[r2SCAN] Al₂SiTe in I4̄2d: calculated density = 3.30 g/cm3, decomposition energy ΔE_d (compound minus competing phases) = 36 meV per atom, cohesive energy (E_coh) = 3.73 eV/atom
[r2SCAN] Co4Cd in I4/m: calculated density = 9.10 g/cm3, decomposition energy ΔE_d (compound minus competing phases) = 184 meV per atom, cohesive energy (E_coh) = 3.81 eV/atom, total density of states (TDOS) at E_F = 0.82 per eV per atom
[r2SCAN] Ni₁₅PdAl₄ in P4/mmm: calculated density = 8.17 g/cm3, decomposition energy ΔE_d (compound minus competing phases) = 39 meV per atom, cohesive energy (E_coh) = 4.73 eV/atom, total density of states (TDOS) at E_F = 0.63 per eV per atom
[r2SCAN] Ba2Ni3N2 in Aea2, no spin: calculated density = 5.88 g/cm3, cohesive energy (E_coh) = 4.43 eV/atom, total density of states (TDOS) at E_F = 0.707 per eV per atom
[r2SCAN+rVV10] Ga2SnBr6 in R3: calculated density = 4.20 g/cm3, decomposition energy ΔE_d (compound minus competing phases) = 4 meV per atom, cohesive energy (E_coh) = 2.88 eV/atom
[r2SCAN] stannite Cu2HgSiTe4 in I-42m: calculated density = 6.42 g/cm3, decomposition energy ΔE_d (compound minus competing phases) = 0 meV per atom, cohesive energy (E_coh) = 2.90 eV/atom; vs lab value: density = 6.5416 g/cm³ (tetragonal, calculated from X-ray cell)
[r2SCAN+rVV10] Ca2SeS in R-3m: calculated density = 3.27 g/cm3, decomposition energy ΔE_d (compound minus competing phases) = 7 meV per atom, cohesive energy (E_coh) = 4.96 eV/atom
[r2SCAN] CuRh₂Se₄ in Fd3̄m: calculated density = 7.11 g/cm3, decomposition energy ΔE_d (compound minus competing phases) = -40 meV per atom, cohesive energy (E_coh) = 4.04 eV/atom, total density of states (TDOS) at E_F = 0.75 per eV per atom
[PBE0] AgSc7B24O48 in C2: calculated density = 2.59 g/cm3, decomposition energy ΔE_d (compound minus competing phases) = 49 meV per atom
[r2SCAN+D4] Zn₈AsP₇Se₈S₁₆ in Cm: calculated density = 3.83 g/cm3, decomposition energy ΔE_d (compound minus competing phases) = 35 meV per atom
[r2SCAN] CdGaSbTe in I2₁2₁2₁: calculated density = 5.60 g/cm3, decomposition energy ΔE_d (compound minus competing phases) = 78 meV per atom, cohesive energy (E_coh) = 2.50 eV/atom
[r2SCAN] NdRuAsO in P4/nmm: calculated density = 7.96 g/cm3, decomposition energy ΔE_d (compound minus competing phases) = -102 meV per atom, total density of states (TDOS) at E_F = 0.22 per eV per atom
[r2SCAN] η-MgZn₂ in P6₃/mmc: calculated density = 5.31 g/cm3, decomposition energy ΔE_d (compound minus competing phases) = -21 meV per atom, cohesive energy (E_coh) = 1.71 eV/atom, total density of states (TDOS) at E_F = 0.22 per eV per atom; vs lab value: MgZn2 (η', distorted Ni2In (B8_2) type, P21/m): density = 4.34 g/cm³ (density from lattice constants, precipitate in Al-Zn-Mg alloy, electron diffraction)
[r2SCAN+rVV10] Sr₄Ta₃O₁₀ in I4/mmm: calculated density = 7.57 g/cm3, decomposition energy ΔE_d (compound minus competing phases) = 72 meV per atom, cohesive energy (E_coh) = 6.77 eV/atom, total density of states (TDOS) at E_F = 0.22 per eV per atom
[r2SCAN+rVV10] MgTi₃N₄ in I4/mmm: calculated density = 4.92 g/cm3, decomposition energy ΔE_d (compound minus competing phases) = 1 meV per atom, cohesive energy (E_coh) = 6.31 eV/atom, total density of states (TDOS) at E_F = 0.30 per eV per atom
[r2SCAN] BaAg₅Al₇ in Imm2: calculated density = 5.92 g/cm3, decomposition energy ΔE_d (compound minus competing phases) = 28 meV per atom, cohesive energy (E_coh) = 3.32 eV/atom, total density of states (TDOS) at E_F = 0.24 per eV per atom